Calculated properties

In-Ga-Zn oxide (amorphous, 1:2:1 metal atomic ratio), H atom (neighbours Zn at 1.68 Å (which has 4 O), In at 2.02 Å (4 O); nearest O at 2.69 and 2.78 Å) at an O vacancy holding one H (charge 0; as H on metal; the missing O was bonded to 1 In, 1 Ga and 1 Zn; nearest metals Ga at 1.8 Å, Zn at 2.2 Å, In at 2.5 Å, Zn at 3.2 Å and Ga at 3.2 Å) by r2SCAN (remark: a learned potential made the glass; this form is never the stable one in HSE06) => s-orbital spin population in the atom's PAW sphere 0.011 electrons
In-Ga-Zn oxide (amorphous, 1:3:2 metal atomic ratio), Ga atom (neighbours O at 1.80, 1.85, 1.98 and 2.07 Å; nearest metal Ga at 2.73 Å; 4.94 Å from the defect) at an O vacancy (charge +1; the missing O was bonded to 3 Ga; nearest metals Ga at 2.1 Å, Ga at 2.5 Å, Ga at 2.6 Å, Zn at 2.7 Å and Ga at 3.5 Å) by r2SCAN (remark: a learned potential made the glass; this form is never the stable one in HSE06) => s-orbital spin population in the atom's PAW sphere 0.025 electrons, p spin population ρp inside the atom's PAW sphere 0.050 electrons, nd↑ − nd↓ in the atom's PAW sphere 0.016 electrons
In-Ga-Zn oxide (amorphous, 1:1:4 metal atomic ratio), In atom (neighbours O at 2.11, 2.18, 2.21, 2.21, 2.22 and 2.53 Å; nearest metal Zn at 2.91 Å; 3.64 Å from the defect) at an O vacancy with one H 3.6 Å away (charge 0; as H on metal; the missing O was bonded to 2 In and 2 Zn; the metals nearest to the vacant site are In at 1.9 Å, In at 2.2 Å, Zn at 2.3 Å, Zn at 2.5 Å and In at 3.5 Å) by r2SCAN (remark: a learned potential made the glass; it may ionize in a larger cell; this form is never the stable one in HSE06) => s-orbital spin population in the atom's PAW sphere 0.001 electrons, p spin population ρp inside the atom's PAW sphere 0.001 electrons, nd↑ − nd↓ in the atom's PAW sphere 0.000 electrons
amorphous Ga-Zn oxide (Ga:Zn = 5:1), H atom (no metal; nearest O at 2.31 and 2.46 Å) with the most spin in its sphere at an O vacancy with two H 3.8 and 4.0 Å away (charge +1; as unbonded H and H on metal; the missing O was bonded to 3 Ga; the metals nearest to the vacant site are Ga at 1.7 Å, Ga at 2.1 Å, Ga at 2.5 Å, Ga at 3.0 Å and Ga at 3.4 Å) by LAK on r2SCAN geometries (remark: a learned potential made the glass; this form is never the stable one in HSE06) => s-orbital spin population in the atom's PAW sphere 0.338 electrons
amorphous In-Ga-Zn oxide (In:Ga:Zn = 2:3:1), Zn atom (neighbours O at 1.87, 1.93 and 1.99 Å; nearest metal Ga at 3.06 Å; 2.1 Å from the defect) at an O vacancy with one H 3.0 Å away (charge 0; as H on metal; the missing O was bonded to 2 Ga and 1 Zn; the metals nearest to the vacant site are Zn at 2.1 Å, In at 2.1 Å, In at 2.5 Å, Ga at 3.2 Å and Ga at 3.6 Å) by LAK on r2SCAN geometries (remark: a learned potential made the glass; this form is never the stable one in HSE06) => s-orbital spin population in the atom's PAW sphere 0.003 electrons, p spin population ρp inside the atom's PAW sphere 0.011 electrons, nd↑ − nd↓ in the atom's PAW sphere 0.014 electrons
amorphous In-Ga-Zn oxide (In:Ga:Zn = 2:1:2), O atom (neighbours Ga at 1.93 Å (which has 4 O), In at 2.20 Å (4 O), In at 2.31 Å (6 O), In at 2.35 Å (6 O); 2.48 Å from the defect) at an O vacancy with one H 3.6 Å away (charge 0; as H on metal; the missing O was bonded to 1 In, 1 Ga and 1 Zn; the metals nearest to the vacant site are In at 1.9 Å, In at 2.0 Å, In at 2.1 Å, In at 3.3 Å and In at 3.8 Å) by LAK on r2SCAN geometries (remark: a learned potential made the glass; this form is never the stable one in HSE06) => s-orbital spin population in the atom's PAW sphere 0.007 electrons, p spin population ρp inside the atom's PAW sphere 0.057 electrons
a-Ga-Zn-O (cation ratio Ga:Zn = 1:5), H atom (neighbours Zn at 1.62 Å (which has 3 O), Zn at 1.73 Å (3 O); nearest O at 2.55 and 2.76 Å) at an O vacancy holding one H (charge 0; as H on metal; the missing O was bonded to 4 Zn; nearest metals Zn at 1.8 Å, Zn at 1.9 Å, Zn at 2.1 Å, Zn at 2.4 Å and Zn at 3.6 Å) by HSE06 on r2SCAN geometries (remark: a learned potential made the glass; this form is never the stable one in HSE06) => s-orbital spin population in the atom's PAW sphere 0.001 electrons
InGaZnO4 in a low-density amorphous state at 4.75 g/cm³, Ga atom (neighbours O at 1.85, 1.88, 1.90 and 1.92 Å; H at 1.91 Å; nearest metal Ga at 3.02 Å; 1.91 Å from the defect) at an O vacancy with one H 4.1 Å away (charge 0; as H on metal; the missing O was bonded to 1 In and 2 Ga; the metals nearest to the vacant site are In at 1.7 Å, Ga at 2.3 Å, Zn at 2.3 Å, Zn at 3.8 Å and Ga at 3.8 Å) by r2SCAN (remark: a learned potential made the glass; this form is never the stable one in HSE06) => s-orbital spin population in the atom's PAW sphere 0.003 electrons, p spin population ρp inside the atom's PAW sphere 0.004 electrons, nd↑ − nd↓ in the atom's PAW sphere 0.002 electrons
In-Ga-Zn oxide (amorphous, 1:1:2 metal atomic ratio), O atom (neighbours Ga at 1.87 Å (which has 4 O), Zn at 1.98 Å (4 O), In at 2.12 Å (4 O), Zn at 2.20 Å (5 O); 3.85 Å from the defect) at an O vacancy holding one H (charge 0; as H on metal; the missing O was bonded to 2 In and 2 Zn; nearest metals In at 2.0 Å, Zn at 2.1 Å, In at 2.2 Å, Zn at 2.2 Å and Zn at 3.5 Å) by r2SCAN (remark: a learned potential made the glass; this form is never the stable one in HSE06) => s-orbital spin population in the atom's PAW sphere 0.007 electrons, p spin population ρp inside the atom's PAW sphere 0.052 electrons
a-In-Zn-O (cation ratio In:Zn = 1:1), H atom (neighbours In at 1.83 Å (which has 4 O), In at 2.13 Å (5 O); nearest O at 2.83 and 2.86 Å) at an O vacancy holding one H (charge 0; as H on metal; the missing O was bonded to 3 In; nearest metals In at 2.0 Å, In at 2.3 Å, Zn at 2.8 Å, In at 2.8 Å and Zn at 3.2 Å) by HSE06 on r2SCAN geometries (remark: a learned potential made the glass; it may ionize in a larger cell; this form is never the stable one in HSE06) => s-orbital spin population in the atom's PAW sphere 0.008 electrons
a-Ga-Zn-O (cation ratio Ga:Zn = 2:1), Ga atom (neighbours O at 1.88, 1.93 and 1.97 Å; H at 1.84 Å; nearest metal Ga at 2.93 Å; 1.84 Å from the defect) with the most spin in its sphere at an O vacancy with one H 3.0 Å away (charge 0; as H on metal; the missing O was bonded to 2 Ga and 2 Zn; the metals nearest to the vacant site are Ga at 1.9 Å, Zn at 2.1 Å, Ga at 2.1 Å, Zn at 3.2 Å and Ga at 3.2 Å) by HSE06 on r2SCAN geometries (remark: a learned potential made the glass; this form is never the stable one in HSE06) => s-orbital spin population in the atom's PAW sphere 0.124 electrons, p spin population ρp inside the atom's PAW sphere 0.107 electrons, nd↑ − nd↓ in the atom's PAW sphere 0.006 electrons
In-Ga-Zn oxide (amorphous, 1:4:1 metal atomic ratio), O atom (neighbours Ga at 1.86 Å (which has 3 O), Zn at 2.00 Å (4 O), Zn at 2.05 Å (5 O), In at 2.13 Å (5 O); 3.58 Å from the defect) at an O vacancy holding one H (charge 0; as H on metal; the missing O was bonded to 1 In and 2 Ga; nearest metals Ga at 1.7 Å, Ga at 1.9 Å, In at 2.4 Å, Ga at 3.4 Å and Zn at 3.5 Å) by r2SCAN (remark: a learned potential made the glass; it may ionize in a larger cell; this form is never the stable one in HSE06) => s-orbital spin population in the atom's PAW sphere 0.008 electrons, p spin population ρp inside the atom's PAW sphere 0.042 electrons
amorphous In-Ga-Zn oxide (In:Ga:Zn = 5:1:6), O atom (neighbours Zn at 1.99 Å (which has 4 O), Zn at 2.00 Å (5 O), Zn at 2.02 Å (5 O), In at 2.09 Å (2 O); 3.21 Å from the defect) at an O vacancy holding one H (charge 0; as H on metal; the missing O was bonded to 2 In and 2 Zn; nearest metals In at 1.6 Å, In at 2.1 Å, Zn at 2.3 Å, Zn at 3.1 Å and Zn at 3.5 Å) by HSE06 on r2SCAN geometries (remark: a learned potential made the glass; it may ionize in a larger cell; this form is never the stable one in HSE06) => s-orbital spin population in the atom's PAW sphere 0.006 electrons, p spin population ρp inside the atom's PAW sphere 0.060 electrons
a-In-Ga-O (cation ratio In:Ga = 1:2), Ga atom (neighbours O at 1.82, 1.86, 1.88 and 1.89 Å; nearest metal Ga at 3.04 Å; 2.93 Å from the defect) at an O vacancy with one H 3.7 Å away (charge 0; as H on metal; the missing O was bonded to 3 Ga; the metals nearest to the vacant site are Ga at 1.7 Å, In at 2.2 Å, In at 2.3 Å, In at 3.0 Å and Ga at 3.4 Å) by HSE06 on r2SCAN geometries (remark: a learned potential made the glass; this form is never the stable one in HSE06) => s-orbital spin population in the atom's PAW sphere 0.005 electrons, p spin population ρp inside the atom's PAW sphere 0.005 electrons, nd↑ − nd↓ in the atom's PAW sphere 0.001 electrons
a-Ga-Zn-O (cation ratio Ga:Zn = 1:2), Zn atom (neighbours O at 1.92, 1.95 and 2.04 Å; nearest metal Zn at 2.66 Å; 1.81 Å from the defect) with the most spin in its sphere at an O vacancy holding one H (charge 0; as H on metal; the missing O was bonded to 4 Zn; nearest metals Zn at 1.5 Å, Zn at 1.6 Å, Zn at 1.8 Å, Zn at 2.4 Å and Zn at 3.5 Å) by LAK on r2SCAN geometries (remark: a learned potential made the glass; this form is never the stable one in HSE06) => s-orbital spin population in the atom's PAW sphere 0.087 electrons, p spin population ρp inside the atom's PAW sphere 0.081 electrons, nd↑ − nd↓ in the atom's PAW sphere -0.006 electrons
In-Ga-Zn oxide (amorphous, 2:1:3 metal atomic ratio), In atom (neighbours O at 2.06, 2.09, 2.11, 2.23 and 2.23 Å; nearest metal Ga at 3.00 Å; 3.19 Å from the defect) at an O vacancy with one H 3.5 Å away (charge 0; as H on metal; the missing O was bonded to 1 Ga and 3 Zn; the metals nearest to the vacant site are Zn at 1.6 Å, Zn at 2.0 Å, Zn at 2.0 Å, Zn at 2.2 Å and Zn at 3.2 Å) by HSE06 on r2SCAN geometries (remark: a learned potential made the glass; this form is never the stable one in HSE06) => s-orbital spin population in the atom's PAW sphere 0.003 electrons, p spin population ρp inside the atom's PAW sphere 0.004 electrons, nd↑ − nd↓ in the atom's PAW sphere 0.004 electrons